First-principles data

At the r2SCAN level, Li9N2Br3 (space group R-3c, #167) shows a magnetization M of 0.00 μB/atom. According to r2SCAN, the (10-14) surface of Mg25Al2O28 (space group R-3m, #166) has a specific surface energy of 1.58 J/m². At the r2SCAN level, MgTiNb7Ge4C6 (space group Pm, #6) shows a formation energy from the elements of -0.53 eV per atom. According to r²SCAN+rVV10, Ta3S4 (space group P3m1) has a formation energy from the elements of -1.08 eV per atom. According to HSE06, Cs2SiTe3 (space group C2/m, #12) has a theoretical smallest direct gap of 1.93 eV and a theoretical band gap including spin-orbit coupling of 1.79 eV. According to r2SCAN, Zn8PtTe7 (space group F-43m) has a magnetization M of 0.00 μB/atom. At the r²SCAN+U level, Ni16CoSi7O32 (space group Cm, #8) shows a largest local moment of 1.81 Bohr magnetons, a spontaneous magnetization of 0.00 T and a lowest energy among non-FM spin configurations, referenced to FM of -12 meV per magnetic atom. At the r2SCAN level, the (110) surface of LiPrO2 (space group P21/c, #14) shows a specific surface energy of 0.96 J/m². At the r²SCAN+U+rVV10 level, TiGe6NbMoF24 (space group P-1, #2) shows a mean atomic volume of 14.4 Å3/atom. According to an optimally tuned hybrid with spin-orbit coupling, Rb6BaCa4Zr3O14 (space group C2, #5) has a theoretical E_gap of 5.63 eV. According to r2SCAN, PaNi (space group Cmcm, #63) has a ρ of 13.17 g/cc, a ΔE vs. competing phases of -35 meV/atom, a cohesive energy E_c of 5.84 eV per atom and a density of states at the Fermi energy of 1.07 per eV per atom. At the r²SCAN+rVV10 level, GaHfSe3 (space group C2/m, #12) shows a mean atomic volume of 25.8 Å3/atom. At the r2SCAN level, the (112) surface of RhPdAl2 (space group Pmma) shows a WF of 4.91 eV. At the r2SCAN level, Be4ThN4 (space group I41/amd, #141) shows a ρ of 6.24 g/cc, a ΔE vs. competing phases of 47 meV/atom and a cohesive energy E_c of 5.81 eV per atom. According to HSE06+TS (on r²SCAN+D4's structures), B2TeO6 (space group P-1, #2) (scheme: MBD, parts: layers) has an E_exf (HSE06+TS) of 20.9 meV/Å^2. According to r2SCAN, SrZr3C2N2 (space group R-3m, #166) has a bulk elastic modulus of 192 GPa. At the r2SCAN level, Zr3Ru2OsB3 (space group Amm2, #38) shows a ρ of 9.68 g/cc, a ΔE vs. competing phases of 51 meV/atom, a cohesive energy E_c of 7.00 eV per atom and a density of states at the Fermi energy of 0.24 per eV per atom. According to r2SCAN, the (011) surface of HgSiSe3 (space group Pnma) has a specific surface energy of 0.24 J/m². At the r²SCAN+rVV10 level, PdAuSe4 (space group C2/m, #12) (no spin) shows a mean atomic volume of 20.5 Å3/atom. At the r²SCANh level, In8Ga24BiP31 (space group P1, #1) shows a theoretical E_gap of 2.10 eV. According to r2SCAN, Bi24O37 (space group P1, #1) has a magnetization M of 0.00 μB/atom. According to r²SCAN+U, scaled to measurement, Mg4TeSe3 (space group R3m, #160) has a photoluminescence (PL) emission energy of divalent manganese from r2SCAN with a Hubbard U correction of 2.39 eV. At the r2SCAN level, the (111) surface of SmPt4In (space group F-43m, #216) shows a specific surface energy of 1.39 J/m². According to r2SCAN, Na8Mg2In4SnGeTeSe4S11 (space group P1, #1) has a mean atomic volume of 26.4 Å3/atom. According to r2SCAN, Ca5AlSiSb (space group Ima2) has a formation energy from the elements of -0.66 eV per atom. According to r2SCAN, K2TlIn9Ga6O24 (space group C2/m) has a bulk elastic modulus of 155 GPa. At the r2SCAN level, the (210) surface of Ru2GaAl (space group Fm-3m, #225) shows a WF of 4.40 eV. At the r2SCAN level, the (111) surface of Li4La2BeSiO8 (space group P-42m) (remark: perhaps lowered by a distortion) shows a specific surface energy of 0.94 J/m². According to r2SCAN, Ba2Ca3Si2N6 (space group C2/c, #15) has a r2SCAN high-frequency relative permittivity of 5.14. According to HSE06, La3ZnAlS7 (space group P63) has a theoretical E_gap of 3.26 eV. According to r2SCAN, WCoNi2 (space group I4/mmm, #139) has a magnetization M of 0.00 μB/atom. According to r2SCAN, base-centered orthorhombic (BCO) nitinol has a ρ of 6.54 g/cc, a ΔE vs. competing phases of -32 meV/atom, a cohesive energy E_c of 5.07 eV per atom and a density of states at the Fermi energy of 0.39 per eV per atom. Experiment gives TiNi (austenite, Pm-3m) a density of 6.45 g/cm³.